an O vacancy in amorphous In-Zn oxide (In:Zn = 5:1), 174-atom sample no. 7 / DD-PBE0 (remark: a learned potential made the glass; not checked against measurements; the highest saddle's energy is only estimated; corrected for the glass's own relaxation) / long-range migration barrier from the deepest site (charge +2): 0.85 eV
Si(OH)2F-H + HO2⁻ reaction (Si–H oxidation in water), stepwise oxidation mechanism, 3 additional explicit waters, etchant concentration 1 mol/L / ωB97M-V/SMD//B3LYP-D4 (remark: this method missed its lab check; probably too high, as this functional overestimates saddles with a long O-O bond) / Gibbs energy of the second transition state relative to the separated reactants (H-O forms, Si-H breaks and O-O breaks, 25 °C): 44.1 kJ/mol
β1-NiZn, cell and coordinates from the r²SCAN meta-GGA / r²SCAN / ballistic conductance per area (across the (001) plane): 1.05 ×10¹⁵ S/m² / ballistic conductance per area (across the (100) plane): 0.682 ×10¹⁵ S/m² / ballistic conductance per area (across the (110) plane): 0.592 ×10¹⁵ S/m² / ballistic conductance per area (across the (101) plane): 0.781 ×10¹⁵ S/m² / ballistic conductance per area (across the (111) plane): 0.731 ×10¹⁵ S/m²
clean GaN(11-20) surface, neutral Zn atom on Ga's site, 1.14 nm² surface cell / r2SCAN+rVV10 / mean length of the Zn atom's bonds to the host (in the top atomic layer): 1.94 Å / mean length of the Zn atom's bonds to the host (in the second atomic layer): 2.00 Å / mean length of the Zn atom's bonds to the host (in the third atomic layer): 2.02 Å / mean length of the Zn atom's bonds to the host (in the fourth atomic layer): 2.01 Å / mean length of the Zn atom's bonds to the host (in the fifth atomic layer): 2.01 Å
polar o-HfO2 with 6.25% of the cations replaced by In and 1.56% of the O sites left vacant as compensation, stress-free, single Hf30In2O63 special quasirandom structure, collective polarization reversal through the Pbcm intermediate with oxygen crossing the cation planes / GGA-PBEsol (remark: the same calculation in r2SCAN+rVV10 missed its lab check; real films switch at far lower fields) / intrinsic coercive field from the path's steepest slope (forward): 20.4 MV/cm / intrinsic coercive field from the path's steepest slope (backward): 18.3 MV/cm
SiClN(CH3)2* dissociation to N(CH3)2* + SiCl* over the Ru/Si-terminated CsCl-type RuSi(110) slab / r2SCAN+rVV10//rev-vdW-DF2 (remark: not checked against measurements) / reaction energy (each species adsorbed separately): 0.93 eV
amorphous InGaZnO4 with a surface OH density of 6.9 nm⁻², C atom (in C5HF6O2; bonded to 3 F and C; one of 2 alike) of reacted hexafluoroacetylacetone (enol) (split into C5HF6O2 (on Ga) and H (on O)), adsorbed at an areal density of 0.86/nm² / PBEsol ΔSCF on r2SCAN+rVV10 geometries (remark: not checked against measurements; one small patch, and a learned potential made the glass; the surface is metastable, as it has a lower form; other products may be lower; less sure, as electrons probably drifted into a level that the hole pulls down) / core-level C 1s binding-energy shift (relative to C bonded to 3 F and C in gaseous Hhfac, 1.32, 1.34, 1.35 and 1.54 Å from its heavy neighbours): -1.29 eV
formation of the AlCl2(C2H4)⁺/Cl⁻ ion pair in electron collisions with free AlCl3(C2H4) molecules / CCSD(T)//ωB97X-D3(BJ) (remark: not checked against measurements) / thermochemical threshold energy at 0 K: 8.08 eV
free pair of neutral hafnium and osmium atoms, lowest-energy state found, with respect to the isolated atoms / scalar-relativistic r2SCAN (remark: not checked against measurements; lacks spin-orbit coupling, which matters here) / interaction energy (1.8 Å apart): -2.959 eV / interaction energy (2 Å apart): -5.063 eV
cubic copper (Cu) in Fm-3m, free-standing (110) slab, 0.51 nm thick,, number of atomic layers: 4, T: 300 K, transport axis: [001] / PBEsol on rescaled r2SCAN geometries (remark: not checked against measurements) / ballistic conductance per width (Fermi level shifted by -0.2 eV): 7.02 G₀/nm / ballistic conductance per width (Fermi level shifted by -0.1 eV): 7.30 G₀/nm / ballistic conductance per width (Fermi level shifted by +0.1 eV): 7.75 G₀/nm / ballistic conductance per width (Fermi level shifted by +0.2 eV): 7.91 G₀/nm
wurtzite-structure AlN with 25% of its cation sites occupied by Nd, cell and ions relaxed to zero stress, single Al36Nd12N48 SQS cell / GGA-PBEsol / static permittivity perpendicular to c (at fixed strain): 12.06 / static permittivity along c (at fixed strain): 14.38
a-Si3N4 with 4.3 NH2/nm² and 4.3 NH/nm², reaction N-H* + MoOF4 → N-MoF4(OH)*, 1.16 nm² supercell / HSE06-D3(BJ)//r2SCAN+rVV10 (remark: r2SCAN+rVV10 missed its lab check on barriers; a higher saddle may lie on the way; an electron probably moves on adsorption; its edge-sharing tetrahedra may be unusually reactive; one patch of a glass that a learned potential made; the saddle may be that of another motion; the slab has a lower form) / activation barrier (from the adsorbed state): 1.43 eV